Calculated properties

Compound & Symmetry & Case & Theory & Remark & Result \\
\hline
monoclinic ZrO₂ & No. 14 & pair made of a substitutional La impurity at the Zr site and a substitutional N impurity at the O site & DFT-HSE06 & the host may rearrange around La_Zr–N_O(+5); La_Zr–N_O(+5) may not be converged; the host may rearrange around La_Zr–N_O(+4) & transition level ε(5+/4+) measured from the VBM 0.82 eV; transition level ε(5+/4+) measured down from the CBM 4.39 eV \\
GaZnLa₃Se₇ & No. 173 & substitutional F impurity at the Se site, Wyckoff site 6c, atomic coordinates 0.09, 0.57, 0.73 & r2SCAN+rVV10 with HSE06 band edges & - & transition level ε(+/-) measured from the VBM 1.52 eV; transition level ε(+/-) measured down from the CBM 0.93 eV \\
HfCaS₃ & No. 62 & interstitial H atom & DD-RSH-CAM & - & transition level ε(+/-) measured from the VBM 2.22 eV; transition level ε(+/-) measured down from the CBM 0.35 eV \\
zinc-blende CdSe & F-43m & Y on Cd's site & r2SCAN+rVV10 with HSE06 band edges & - & transition level ε(+/0) measured from the VBM 1.51 eV; transition level ε(+/0) measured down from the CBM 0.01 eV \\
Sn₂BeMgP₄ & No. 82 & Be vacancy & DFT-HSE06 & - & transition level ε(2+/+) measured from the VBM 0.45 eV; transition level ε(2+/+) measured down from the CBM 1.43 eV; transition level ε(+/0) measured from the VBM 0.69 eV; transition level ε(+/0) measured down from the CBM 1.18 eV; transition level ε(0/2-) measured from the VBM 1.08 eV; transition level ε(0/2-) measured down from the CBM 0.79 eV \\
ZnMgS₂ & No. 115 & antisite Zn on the S sublattice & DD-RSH-CAM & - & transition level ε(+/0) measured from the VBM 3.27 eV; transition level ε(+/0) measured down from the CBM 1.45 eV; transition level ε(0/-) measured from the VBM 3.96 eV; transition level ε(0/-) measured down from the CBM 0.75 eV; transition level ε(-/2-) measured from the VBM 4.67 eV; transition level ε(-/2-) measured down from the CBM 0.04 eV \\
ZnGeAsP & Cc & Zn vacancy & r2SCAN with HSE06 band edges & further charges may be stable & transition level ε(0/2-) measured from the VBM 0.26 eV; transition level ε(0/2-) measured down from the CBM 1.35 eV \\
alpha-quartz SiO2 & P3221 & F on O's site next to Mg on Si's site & DFT-HSE06 & the host may rearrange around F_O–Mg_Si(+1) & transition level ε(+/0) measured from the VBM 1.22 eV; transition level ε(+/0) measured down from the CBM 6.56 eV \\
GaHg₂CuS₄ & No. 82 & substitutional N impurity at the S site & r2SCAN with HSE06 band edges & - & transition level ε(0/-) measured from the VBM 0.02 eV; transition level ε(0/-) measured down from the CBM 0.95 eV \\
W₃Te₂Se₄ & No. 187 & substitutional F impurity at the Te site & r2SCAN+rVV10 with HSE06 band edges & - & transition level ε(+/0) measured from the VBM 1.04 eV; transition level ε(+/0) measured down from the CBM 0.05 eV \\
polar orthorhombic HfO₂ & No. 29 & O self-interstitial & DD-RSH-CAM & - & transition level ε(2+/0) measured from the VBM 1.65 eV; transition level ε(2+/0) measured down from the CBM 5.53 eV; transition level ε(0/2-) measured from the VBM 3.07 eV; transition level ε(0/2-) measured down from the CBM 4.12 eV \\
Sc₂Se₃O₁₀ & No. 14 & substitutional Cl impurity at the O site, site multiplicity 4, Wyckoff letter e, coordinates 0.23 0.53 0.48 & r2SCAN with HSE06 band edges & - & transition level ε(+/0) measured from the VBM 2.53 eV; transition level ε(+/0) measured down from the CBM 3.13 eV; transition level ε(0/-) measured from the VBM 3.42 eV; transition level ε(0/-) measured down from the CBM 2.24 eV \\
Mo₄Nd₂TlLiO₁₆ & No. 15 & antisite Li on the Nd sublattice & r2SCAN with HSE06 band edges & further charges may be stable; 4f levels left out & transition level ε(-/2-) measured from the VBM 1.17 eV; transition level ε(-/2-) measured down from the CBM 2.64 eV \\
Ta₃La₂O₈S₂ & No. 58 & interstitial H atom & r2SCAN with HSE06 band edges & - & transition level ε(+/0) measured from the VBM 0.79 eV; transition level ε(+/0) measured down from the CBM 1.01 eV; transition level ε(0/-) measured from the VBM 1.02 eV; transition level ε(0/-) measured down from the CBM 0.78 eV \\
BeMgO₂ & No. 33 & substitutional Li impurity at the Mg site & DFT-HSE06 & further charges may be stable & transition level ε(0/-) measured from the VBM 1.00 eV; transition level ε(0/-) measured down from the CBM 5.55 eV \\
La3BO3N2 & Pnma & N vacancy, site 4c at 0.24 0.25 0.3 & r2SCAN with HSE06 band edges & further charges may be stable & transition level ε(3+/2+) measured from the VBM 1.30 eV; transition level ε(3+/2+) measured down from the CBM 0.85 eV; transition level ε(2+/+) measured from the VBM 1.43 eV; transition level ε(2+/+) measured down from the CBM 0.72 eV \\
theta-Al₂O₃ & - & pair made of the Al vacancy and the O vacancy & PBE0 & - & transition level ε(2+/+) measured from the VBM 0.46 eV; transition level ε(+/0) measured from the VBM 1.22 eV; transition level ε(0/-) measured from the VBM 1.97 eV; transition level ε(-/2-) measured from the VBM 5.69 eV; transition level ε(2-/3-) measured from the VBM 5.99 eV \\
orthorhombic BaGeO₃ & - & O self-interstitial & DD-RSH-CAM & - & transition level ε(-/2-) measured from the VBM 4.86 eV; transition level ε(-/2-) measured down from the CBM 2.77 eV \\
β-PbO & Pbcm & interstitial O & r2SCAN+rVV10 with HSE06 band edges & - & transition level ε(2+/0) measured from the VBM 0.65 eV; transition level ε(2+/0) measured down from the CBM 2.31 eV; transition level ε(0/2-) measured from the VBM 1.77 eV; transition level ε(0/2-) measured down from the CBM 1.19 eV \\
Si₂N₂O & No. 36 & pair made of a substitutional Al impurity at the Si site and a substitutional Al impurity at the Si site & DFT-HSE06 & - & transition level ε(+/0) measured from the VBM 0.01 eV; transition level ε(+/0) measured down from the CBM 6.59 eV; transition level ε(0/-) measured from the VBM 0.73 eV; transition level ε(0/-) measured down from the CBM 5.88 eV; transition level ε(-/2-) measured from the VBM 2.02 eV; transition level ε(-/2-) measured down from the CBM 4.59 eV \\
stannite CdCu₂SiTe₄ & - & antisite Cu on the Cd sublattice & DD-RSH-CAM & - & transition level ε(0/-) measured from the VBM 0.04 eV; transition level ε(0/-) measured down from the CBM 1.47 eV \\
SnGa₄O₇ & No. 31 & O vacancy, 4b site (0.14, 0.18, 0.65) & r2SCAN with HSE06 band edges & further charges may be stable & transition level ε(2+/0) measured from the VBM 1.56 eV; transition level ε(2+/0) measured down from the CBM 2.34 eV \\
wurtzite BeO & - & substitutional F impurity at the O site & DFT-r2SCAN & some electrons of F_O(-3) may be the host's own & transition level ε(-/3-) measured from the VBM 8.18 eV \\
TaAlO₄ & No. 12 & substitutional Mg impurity at the Al site & DFT-HSE06 & - & transition level ε(+/0) measured from the VBM 0.73 eV; transition level ε(+/0) measured down from the CBM 5.02 eV; transition level ε(0/-) measured from the VBM 0.74 eV; transition level ε(0/-) measured down from the CBM 5.00 eV \\
VMgCuO₄ & No. 63 & substitutional N impurity at the O site, 8f site, fractional coordinates 0, 0.24, 0.53 & r2SCAN with HSE06 band edges & further charges may be stable & transition level ε(0/-) measured from the VBM 0.75 eV; transition level ε(0/-) measured down from the CBM 1.89 eV \\
V₂Nb₂SrO₁₁ & No. 8 & O vacancy, 4b site (0.47, 0.26, 0.74) & r2SCAN with HSE06 band edges & further charges may be stable; By its imaginary polar vibration the perfect crystal would distort at 0 K, and these numbers are for the undistorted form & transition level ε(2+/+) measured from the VBM 3.25 eV; transition level ε(2+/+) measured down from the CBM 0.44 eV \\
ZrHfO₄ & No. 7 & pair made of a substitutional Sr impurity at the Hf site and the O vacancy, ordered mixed crystal & DFT-HSE06 & - & transition level ε(0/-) measured from the VBM 4.22 eV; transition level ε(0/-) measured down from the CBM 1.36 eV; transition level ε(-/2-) measured from the VBM 4.79 eV; transition level ε(-/2-) measured down from the CBM 0.80 eV; transition level ε(2-/4-) measured from the VBM 5.37 eV; transition level ε(2-/4-) measured down from the CBM 0.21 eV \\
MoCu₂O₄ & No. 70 & substitutional N impurity at the O site & r2SCAN with HSE06 band edges & - & transition level ε(0/-) measured from the VBM 0.90 eV; transition level ε(0/-) measured down from the CBM 1.64 eV \\
Zr₂N₂Se & No. 194 & Se self-interstitial & r2SCAN with HSE06 band edges & further charges may be stable & transition level ε(2+/0) measured from the VBM 0.53 eV; transition level ε(2+/0) measured down from the CBM 0.63 eV \\
α-Si₃N₄ & - & interstitial O atom & DD-RSH-CAM & - & transition level ε(+/0) measured from the VBM 1.74 eV; transition level ε(+/0) measured down from the CBM 5.55 eV; transition level ε(0/2-) measured from the VBM 3.37 eV; transition level ε(0/2-) measured down from the CBM 3.92 eV \\
TaAgS₃ & No. 63 & Ag self-interstitial & DFT-HSE06 & - & transition level ε(+/0) measured from the VBM 0.36 eV; transition level ε(+/0) measured down from the CBM 0.03 eV \\
c-In₂O₃ & - & pair made of a substitutional C impurity at the O site and a substitutional Si impurity at the In site & DFT-r2SCAN & the host may rearrange around C_O–Si_In(+7); C_O–Si_In(+7) may not be converged; C_O–Si_In(+5) has rearranged away from the named sites; C_O–Si_In(+5) may not be converged & transition level ε(7+/5+) measured from the VBM -0.06 eV \\